Computed values

Q: What does optB86b-vdW give for Ga1 Hf6 Sb2 [P-62m, #189]?
A: The DOS within ~0.2 eV of E_F is 0.329 states/eV per atom.